{"compound": "Ag2HgSiS4", "space_group": "I-42m, No. 121", "method": "DFT-r2SCAN", "magnetic moment [μB per atom]": 0.0}
{"compound": "LaAsS", "space_group": "P2_1/m, No. 11", "method": "r2SCAN+rVV10", "magnetic moment [μB per atom]": 0.0}
{"compound": "CoIr2", "space_group": "P-3m1", "method": "DFT-r2SCAN", "magnetic moment [μB per atom]": 0.0}
{"compound": "Ca5Sc2O8", "space_group": "C2/m, No. 12", "method": "DFT-r2SCAN", "magnetic moment [μB per atom]": 0.0}
{"compound": "Ni2PtGa", "space_group": "P4/mmm, No. 123", "method": "DFT-PBEsol", "magnetic moment [μB per atom]": 0.2}
{"compound": "Cs2Cu7Sb2", "space_group": "P321, No. 150", "method": "vdW-DF3-opt2", "magnetic moment [μB per atom]": 0.0}
{"compound": "VF4", "space_group": "P2_1/c, No. 14", "method": "r2SCAN+rVV10", "magnetic moment [μB per atom]": 0.0}
{"compound": "Hf7Au6Al2N5", "space_group": "Cm, No. 8", "method": "DFT-r2SCAN", "magnetic moment [μB per atom]": 0.0}
{"compound": "La2PtO4", "space_group": "I4/mmm, No. 139", "method": "DFT-r2SCAN", "magnetic moment [μB per atom]": 0.0}
{"compound": "MgMn6Sn4Si2", "space_group": "P6/mmm, No. 191", "method": "DFT-r2SCAN", "magnetic moment [μB per atom]": 0.0}
{"compound": "Sr4TiO6", "space_group": "R-3c, No. 167", "method": "DFT-r2SCAN", "magnetic moment [μB per atom]": 0.0}
{"compound": "Cs2DyLuSe2S2", "space_group": "Pm", "method": "r2SCAN+rVV10", "remark": "4f moments left out", "magnetic moment [μB per atom]": 0.0}
{"compound": "Na18Mg18RhSnBi16", "space_group": "P4mm, No. 99", "method": "r2SCAN+rVV10", "magnetic moment [μB per atom]": 0.0}
{"compound": "TeI", "space_group": "P-3m1, No. 164", "method": "r2SCAN+D4", "magnetic moment [μB per atom]": 0.0}
{"compound": "BiCu3Ni4O12", "space_group": "Im-3, No. 204", "method": "r2SCAN+rVV10", "magnetic moment [μB per atom]": 0.2}
{"compound": "Mg5RhPd5Pb", "space_group": "Pmmm, No. 47", "method": "DFT-r2SCAN", "magnetic moment [μB per atom]": 0.0}
{"compound": "CrPt4Ga2", "space_group": "Pnma, No. 62", "method": "DFT-r2SCAN", "magnetic moment [μB per atom]": 0.0}
{"compound": "Ni2NbIn", "space_group": "Fm-3m, No. 225", "method": "DFT-r2SCAN", "magnetic moment [μB per atom]": 0.0}
{"compound": "La3SnO", "space_group": "Pm-3m, No. 221", "method": "r2SCAN+rVV10", "magnetic moment [μB per atom]": 0.0}
{"compound": "TiSi2O6", "space_group": "Pbca, No. 61", "method": "DFT-r2SCAN", "magnetic moment [μB per atom]": 0.0}
{"compound": "BiInF8", "space_group": "I4/m, No. 87", "method": "HSE06+D3", "magnetic moment [μB per atom]": 0.0}
{"compound": "LaY2Si2Te", "space_group": "Pmmn, No. 59", "method": "DFT-r2SCAN", "magnetic moment [μB per atom]": 0.0}
{"compound": "Hf3Pd6In", "space_group": "P4/mmm, No. 123", "method": "DFT-r2SCAN", "magnetic moment [μB per atom]": 0.0}
{"compound": "KInO2", "space_group": "R-3m", "method": "r2SCAN+rVV10", "magnetic moment [μB per atom]": 0.0}
{"compound": "NaBa6Nb(BO3)6", "space_group": "R-3, No. 148", "method": "r2SCAN+rVV10", "magnetic moment [μB per atom]": 0.0}
{"compound": "alpha-Tb2S3", "method": "DFT-r2SCAN", "remark": "4f moments left out", "magnetic moment [μB per atom]": 0.0}
{"compound": "SeS", "space_group": "P3221", "method": "DFT-r2SCAN", "magnetic moment [μB per atom]": 0.0}
{"compound": "Hf12Ga4Sn5B12", "space_group": "P31m, No. 157", "method": "DFT-r2SCAN", "magnetic moment [μB per atom]": 0.0}
{"compound": "CaNi2O4", "space_group": "Pbcm, No. 57", "method": "DFT-HSE06", "remark": "the magnetic order is undecided", "magnetic moment [μB per atom]": 0.0}
{"compound": "NaSbSe2", "space_group": "R-3m", "method": "r2SCAN+rVV10", "magnetic moment [μB per atom]": 0.0}
{"compound": "Sc4TiN5", "space_group": "I4/mmm, No. 139", "method": "DFT-r2SCAN", "magnetic moment [μB per atom]": 0.0}
{"compound": "LuGaO3", "space_group": "R3c, No. 161", "method": "DFT-r2SCAN", "magnetic moment [μB per atom]": 0.0}